DFT results

Crystal & Case & Theory & Remark & Thermochemical threshold at 0 K [eV] \\
\hline
gas-phase dissociative electron attachment e⁻ + V(O)Me → VO + CH3⁻ & - & r²SCAN-D4//ωB97X-D3(BJ) & not checked against measurements & 2.32 \\
gas-phase dissociative ionization e⁻ + RuMeF2 → RuMeF + F⁺ + 2 e⁻ & - & ωB97M-V//ωB97X-D3(BJ) & not checked against measurements & 22.11 \\
the gas-phase dissociative electron attachment e⁻ + SnMe(vinyl) → Sn(vinyl) + CH3⁻ & - & CCSD(T)//ωB97X-D3(BJ) & not checked against measurements & 2.33 \\
dissociative electron ionisation of an isolated SiH2(NH2)2 molecule into SiH2(NH2)⁺, neutral NH2 and 2 outgoing electrons & - & B2GP-PLYP-D3(BJ)//ωB97X-D3(BJ) & not checked against measurements & 11.13 \\
formation of the loosely bound complex GaCl2(C2H4)⁻ and a free Cl atom by DEA to GaCl3(C2H4) in the gas phase & - & r²SCAN-D4//ωB97X-D3(BJ) & not checked against measurements & 1.46 \\
Cl⁻ + FeCl(CO)⁺ ion-pair channel of gas-phase FeCl2(CO) under electron impact & - & r²SCAN-D4//ωB97X-D3(BJ) & not checked against measurements & 8.37 \\
gas-phase dissociative electron attachment e⁻ + dmbd → CH3C(CH2)CCH2 + CH3⁻ & parent molecule: 2,3-dimethyl-1,3-butadiene & B2GP-PLYP-D3(BJ)//ωB97X-D3(BJ) & not checked against measurements & 3.86 \\
gas-phase dissociative electron attachment e⁻ + SiCpCl → SiCp + Cl⁻ & - & r²SCAN-D4//ωB97X-D3(BJ) & not checked against measurements & 0.89 \\
the gas-phase dissociative ionization e⁻ + MoBr2(CO)3 → MoBr(CO)3 + Br⁺ + 2 e⁻ & - & r²SCAN-D4//ωB97X-D3(BJ) & not checked against measurements; a ground state's spin is unsure & 14.44 \\
the gas-phase dissociative ionization e⁻ + AlH2(OH) → AlH(OH) + H⁺ + 2 e⁻ & - & PBE0-D3(BJ)//ωB97X-D3(BJ) & not checked against measurements & 17.01 \\
gas-phase dissociative electron attachment e⁻ + AlMe2(nBu) → AlMe2 + nBu⁻ & - & CCSD(T)//ωB97X-D3(BJ) & not checked against measurements & 3.36 \\
gas-phase dissociative ionization e⁻ + WCp(CO)2(NO) → W(CO)2(NO) + Cp⁺ + 2 e⁻ & - & r²SCAN-D4//ωB97X-D3(BJ) & not checked against measurements & 13.67 \\
F⁻ + BiF3⁺ ion-pair channel of gas-phase BiF4 under electron impact & - & PBE0-D3(BJ)//ωB97X-D3(BJ) & not checked against measurements & 10.14 \\
gas-phase dissociative electron attachment e⁻ + Ti(NH2)2(NMe2) → Ti(NH2)(NMe2) + NH2⁻ & - & r²SCAN-D4//ωB97X-D3(BJ) & not checked against measurements; a structure keeps a stray imaginary mode & 3.45 \\
gas-phase dissociative electron attachment e⁻ + Rh(MeCp)(C2H4)2 → Rh(C2H4)2 + MeCp⁻ & - & ωB97M-V//ωB97X-D3(BJ) & not checked against measurements & 1.71 \\
the gas-phase dissociative electron attachment e⁻ + ScBr → Sc + Br⁻ & - & r²SCAN-D4//ωB97X-D3(BJ) & not checked against measurements; a ground state's spin is unsure & 1.05 \\
dissociative attachment process e + RhClBr → Br + RhCl⁻ in the gas phase & - & PBE0-D3(BJ)//ωB97X-D3(BJ) & not checked against measurements & 1.23 \\
the gas-phase dissociative ionization e⁻ + ZnF(OH) → Zn(OH)⁺ + F + 2 e⁻ & - & CCSD(T)//ωB97X-D3(BJ) & not checked against measurements & 13.98 \\
the gas-phase ion-pair formation e⁻ + Sb(CF3)Cl2 → Sb(CF3)Cl⁺ + Cl⁻ + e⁻ & - & CCSD(T)//ωB97X-D3(BJ) & not checked against measurements & 8.52 \\
gas-phase DEA pathway of TiF4(C2H4) with TiF4⁻ as the ionic fragment and C2H4 as the neutral fragment & - & PBE0-D3(BJ)//ωB97X-D3(BJ) & not checked against measurements & -1.43 \\
gas-phase DEA pathway of CoF(CO)2 with CoF(CO)⁻ as the ionic fragment and CO as the neutral fragment & - & B2GP-PLYP-D3(BJ)//ωB97X-D3(BJ) & not checked against measurements; spin-contaminated & -0.25 \\
dissociative electron ionisation of an isolated CH2SH molecule into H2CS⁺, atomic hydrogen and 2 outgoing electrons & parent molecule: sulfanylmethyl radical & r²SCAN-D4//ωB97X-D3(BJ) & not checked against measurements & 11.23 \\
gas-phase dissociative ionization e⁻ + BCl2(dmae) → BCl(dmae)⁺ + Cl + 2 e⁻ & dmae: 2-dimethylaminoethoxo & ωB97M-V//ωB97X-D3(BJ) & not checked against measurements & 9.42 \\
the gas-phase ion-pair formation e⁻ + WCl3 → WCl2⁺ + Cl⁻ + e⁻ & - & ωB97M-V//ωB97X-D3(BJ) & not checked against measurements & 8.91 \\